Simulation summary

amorphous Si2N2O functionalized with NH2 at 1.7/nm², OH at 3.4/nm² and NH at 3.4/nm², bis(ethylcyclopentadienyl)ruthenium adsorbed, 1.18 nm² cell by ωB97M-V//r²SCAN+rVV10 (remark: not checked against measurements; one patch of a glass that a learned potential made; the slab has a lower form) => energy of molecular adsorption, with negative values meaning bound -1.05 eV
pristine Mo(110), tetrakis(dimethylamido)hafnium adsorbed on a full inhibitor layer of butylphosphonic acid (bound by BuPO3H2 → PC4H10O3* + ½ H2; 5.9 per nm²), less one molecule per cell,, 1.54 nm² cell by optB88-vdW//r²SCAN+rVV10 (remark: not checked against measurements; the reference layer relaxed to a lower form) => energy of molecular adsorption, with negative values meaning bound -0.82 eV
amorphous Al2O3 film surface with an areal OH density of 7.2/nm², H2O adsorbed on a full inhibitor layer of bis(dimethylamino)dimethylsilane (bound by SiMe2(NMe2)2 + H* → SiC4H12N* + C2H7N; 1.8 per nm²), 1.11 nm² cell by ωB97M-V//r²SCAN+rVV10 (remark: r2SCAN+rVV10 missed its lab check on layers' densities and losses; one patch of a glass that a learned potential made; the slab has a lower form) => energy of molecular adsorption, with negative values meaning bound -0.86 eV
bare Pt(111), tetrakis(dimethylamido)hafnium adsorbed on a full inhibitor layer of ethanol (bound by EtOH → C2H5O* + ½ H2; 4.2 per nm²), 1.67 nm² cell by r²SCAN+rVV10 (remark: not checked against measurements; the reference layer relaxed to a lower form) => energy of molecular adsorption, with negative values meaning bound -0.64 eV
pristine Cu(111), tetrakis(ethylmethylamido)hafnium adsorbed on a full inhibitor layer of acetic acid (bound by AcOH → C2H3O2* + ½ H2; 6.7 per nm²), 1.48 nm² cell by optB88-vdW//r²SCAN+rVV10 (remark: not checked against measurements) => energy of molecular adsorption, with negative values meaning bound -0.81 eV
pristine W(110), triethylaluminium adsorbed on a full inhibitor layer of (dimethylamino)trimethylsilane (bound by SiMe3(NMe2) → SiC5H14N* + ½ H2; 2.0 per nm²), 1.48 nm² cell by optB88-vdW//r²SCAN+rVV10 (remark: not checked against measurements) => energy of molecular adsorption, with negative values meaning bound -0.76 eV
buckled-dimer p(2×2) phase of the clean Si0.5Ge0.5 (100) face, SiH3Cl adsorbed, 1.22 nm² cell by rev-vdW-DF2//r²SCAN+rVV10 (remark: not checked against measurements; one random arrangement of the alloy) => energy of molecular adsorption, with negative values meaning bound -0.41 eV
methylated amorphous SiO2 with 2.8 Si-CH3/nm² and 1.4 OH/nm² (model of SiOCH), methanethiol adsorbed, 1.45 nm² cell by ωB97M-V//r²SCAN+rVV10 (remark: not checked against measurements; one patch of a glass that a learned potential made; the slab may have a lower form) => energy of molecular adsorption, with negative values meaning bound -0.54 eV
bare Ru(0001), RuO4 adsorbed on a full inhibitor layer of aniline (bound by aniline → C6H6N* + ½ H2; 1.9 per nm²), less one molecule per cell,, 1.57 nm² cell by rev-vdW-DF2//r²SCAN+rVV10 (remark: not checked against measurements) => energy of molecular adsorption, with negative values meaning bound -4.11 eV
bare TiN(100) slab, (1-ethyl-1,4-cyclohexadiene)(ethylbenzene)ruthenium adsorbed on a full inhibitor layer of butanal (bound by butanal → C4H7O* + ½ H2; 5.6 per nm²), less one molecule per cell,, 1.78 nm² cell by rev-vdW-DF2//r²SCAN+rVV10 (remark: not checked against measurements) => energy of molecular adsorption, with negative values meaning bound -0.58 eV
β-Si3N4(0001) surface with OH and NH densities of 6.0 and 6.0 nm⁻², respectively, MoCl5 adsorbed on a full inhibitor layer of (dimethylamino)trimethylsilane (bound by SiMe3(NMe2) + H* → SiC3H9* + C2H7N; 2.0 per nm²), 1.50 nm² cell by optB88-vdW//r²SCAN+rVV10 (remark: not checked against measurements; the slab has a lower form) => energy of molecular adsorption, with negative values meaning bound -0.60 eV
hydroxylated monoclinic HfO2(-111), with 2.3 terminal OH and 2.3 bridging OH per nm², aniline adsorbed, 1.31 nm² cell by rev-vdW-DF2//r²SCAN+rVV10 (remark: not checked against measurements) => energy of molecular adsorption, with negative values meaning bound -1.47 eV
θ-TaN(0001), with a full layer of NH in the places of the next N, butanethiol adsorbed, 0.89 nm² cell by rev-vdW-DF2//r²SCAN+rVV10 (remark: not checked against measurements; a structure isn't fully relaxed; its electronic state is in doubt) => energy of molecular adsorption, with negative values meaning bound -0.53 eV
Cu2O(100) with 5.6 bridging OH/nm² (model of native copper oxide), MoCl5 adsorbed on a full inhibitor layer of aniline (bound by aniline + OH* → C6H6N* + H2O; 4.2 per nm²), less one molecule per cell,, 1.43 nm² cell by rev-vdW-DF2//r²SCAN+rVV10 (remark: not checked against measurements; the adsorbed precursor is ionized, so this holds only at about one per cell) => energy of molecular adsorption, with negative values meaning bound -1.41 eV
amorphous TiO2 film surface with an areal OH density of 4.1/nm², acetylacetone (enol) adsorbed, 1.46 nm² cell by optB88-vdW//r²SCAN+rVV10 (remark: not checked against measurements; one patch of a glass that a learned potential made) => energy of molecular adsorption, with negative values meaning bound -1.19 eV
clean (001) surface of C54-type TiSi2, MoCl5 adsorbed on a full inhibitor layer of aniline (bound by aniline → C6H6N* + H*; 4.5 per nm²), less one molecule per cell,, 1.57 nm² cell by optB88-vdW//r²SCAN+rVV10 (remark: not checked against measurements; the slab has a lower form) => energy of molecular adsorption, with negative values meaning bound -2.32 eV
amorphous WO3 with 4.1 OH/nm² (model of the native oxide on W), MoO2Cl2 adsorbed on a full inhibitor layer of bis(dimethylamino)dimethylsilane (bound by SiMe2(NMe2)2 + 2 H* → SiC4H13N* + C2H7N; 2.0 per nm²), less one molecule per cell,, 1.46 nm² cell by HSE06-D3(BJ)//r²SCAN+rVV10 (remark: not checked against measurements; one patch of a glass that a learned potential made) => energy of molecular adsorption, with negative values meaning bound -1.45 eV
bare Si(100), with buckled dimers (p(2×2)), BCl3 adsorbed, 1.18 nm² cell by r²SCAN+rVV10 => energy of molecular adsorption, with negative values meaning bound -1.00 eV